Simulation summary

An O atom (bonded to 2 Ga and 1 Zn; 3.67 Å from the defect) at interstitial H (charge +1; as a hydroxyl; nearest metals Ga at 2.4 Å, In at 2.6 Å, Zn at 2.8 Å, Ga at 3.2 Å and Zn at 3.3 Å) in amorphous InGaZnO4 of low density (4.75 g/cm³) was studied in LAK on r²SCAN geometries (remark: such values missed their lab check; a learned potential made the glass), where its quadrupole coupling C_Q of ¹⁷O equals -4.75 MHz.